formula, symmetry, functional, remark, result
V4WRu, P4/mmm, r²SCAN, "metallic, and in good metals electrons carry most of the heat", electronic heat conductivity λ_e at 300 K by the Wiedemann–Franz–Lorenz law 85 W m-1 K-1; Pugh's ratio B/G 2.80; longitudinal speed of sound 6.01 km s⁻¹; sound velocity v_T (shear mode) 2.96 km s⁻¹; mean sound velocity v_m 3.32 km s⁻¹; Debye temp. 414 K; theoretical minimum κ_L 1.2 W m-1 K-1
VMn4Co10Ga5, R-3m, r²SCAN, -, V 3d orbital occupancy per atom 3.9; normalized first moment of the occupied V 3d projected density of states about E_F -2.43 eV; Mn 3d orbital occupancy per atom 5.7; normalized first moment of the occupied Mn 3d projected density of states about E_F -2.30 eV; Co 3d orbital occupancy per atom 7.9; normalized first moment of the occupied Co 3d projected density of states about E_F -1.92 eV
Ba₃ZnAl₄, Pmmn, r²SCAN, -, color coordinate L* 77; CIELAB a* -2; yellowness (b*) 2; chroma C* 3
BaSr₂Ge₄, Immm, r²SCAN, -, plasma frequency 3.36 eV; RMS Fermi velocity 5.49 ×10⁵ m/s; product of electrical resistivity ρ and carrier mean free path λ 25.8 ×10⁻¹⁶ Ω m²; minimum plasma energy ħω_p 1.98 eV; largest principal plasma frequency 5.00 eV; product of bulk resistivity and mean free path (ρ_0λ) along the optimal axis 12.6 ×10⁻¹⁶ Ω m²
ordered Sr₀.₅Ca₀.₅Pd, Fm3̄m, r²SCAN, -, imaginary part of the interband dielectric function at 0.5 eV 25; imaginary part of the interband dielectric function at 0.75 eV 32; imaginary part of the interband dielectric function at 1 eV 43; imaginary part of the interband dielectric function at 1.25 eV 37; imaginary part of the interband dielectric function at 1.5 eV 25; imaginary part of the interband dielectric function at 2 eV 9.8
Ag2HgSeI2, Cmc21, r²SCAN+rVV10, -, Ag 4d orbital occupancy per atom 9.9; band center ε_4d − E_VBM of occupied Ag states -2.89 eV; Hg 5d orbital occupancy per atom 9.9; band center ε_5d − E_VBM of occupied Hg states -6.67 eV; Se 4p orbital occupancy per atom 4.8; band center ε_4p − E_VBM of occupied Se states -2.74 eV
AgCrSnSe3, Cmcm, r²SCAN, -, Pugh's ratio B/G 2.21; longitudinal speed of sound 3.47 km s⁻¹; sound velocity v_T (shear mode) 1.84 km s⁻¹; mean sound velocity v_m 2.06 km s⁻¹; Debye temp. 214 K; theoretical minimum κ_L 0.48 W m-1 K-1
dimolybdenum trisulfide, P2₁/m, r²SCAN, -, wavelength of the reflectance dip 390 nm; minimum reflectance of the dip 38 %
K2AlH4F, P4/mmm, r²SCAN, -, E_hull 38 meV/atom; cohesive energy per atom 2.86 eV per atom; ρ_calc 1.67 g/cm^3
Mg3Ge2O5(OH)4, P31m, r²SCAN+rVV10, -, m_e* in the ab plane 0.43 m₀; electron effective mass along [001] 0.76 m₀
YMg11Cu, C2/m, r²SCAN, -, reflectivity at 450 nm 78 %; reflectivity at 550 nm 77 %; reflectivity at 633 nm 74 %; reflectivity at 650 nm 74 %
ErPtGa, Pnma, r²SCAN, -, spectral extent of optical hyperbolicity 0.00 eV; average interband dielectric loss factor ε″ over the 800–2500 nm band 39
YGa2, I41/amd, r²SCAN, -, reflectivity at 450 nm 42 %; reflectivity at 550 nm 41 %; reflectivity at 633 nm 42 %; reflectivity at 650 nm 43 %
CuAl₂Se₄, P4̄2m, r²SCAN, -, ΔH_f -0.75 eV per atom
Nb₂CoIrGe₂, Pm, r²SCAN shifted to the HSE06 gap, -, theoretical absorption onset relative to the band gap 0.51 eV; photon energy at which the direct absorption coefficient reaches 10 μm⁻¹ 2.29 eV; direct absorption coefficient at 589 nm 3.0 per μm; ideal solar cell efficiency for a 0.5 μm thick absorber with direct absorption only 19.0 %
CsSr₂PuO₅, Immm, r²SCAN+U, -, Pu spin moment magnitude (with SOC) 2.57 μB
KCeCu2P2, P-3m1, r²SCAN, -, ΔH_f -0.83 eV per atom
NbO(AsO₄), Pna2₁, r²SCAN, -, electric field gradient (EFG) V_zz at niobium nuclei 3.53 ×10²¹ V/m²; quadrupole asymmetry parameter for niobium 0.48; magnitude of C_Q(Nb) 27.3 MHz; highest zero-field quadrupole resonance frequency of the Nb nuclei 4.46 MHz; electric field gradient (EFG) V_zz at arsenic nuclei -1.83 ×10²¹ V/m²; quadrupole asymmetry parameter for arsenic 0.76
Ti3CS3, P21/m, r²SCAN, -, elastic constant C46 -3.6 GPa
FrNiCl₃, P6₃/mmc, r²SCAN+U+rVV10, -, m_h (∥ ab) 5.0 m₀; hole effective mass along [001] 2.9 m₀
Cd2PdCl8, C2/m, r²SCAN+rVV10, -, V/N 25.3 Å3/atom
RaFeN3, Cmcm, r²SCAN, -, mean net atomic charge of Ra from Bader analysis 1.54 e; mean net atomic charge of Fe from Bader analysis 1.26 e; mean net atomic charge of N from Bader analysis -0.94 e
CoFeRhSe4, P4122, r²SCAN, -, ΔH_f -0.40 eV per atom
Tl₃Cd₂SbO₆, C2/m, HSE, -, theoretical direct gap E_g^dir 1.89 eV; theoretical E_g (with SOC) 1.29 eV; theoretical lowest direct bandgap including spin-orbit interaction 1.82 eV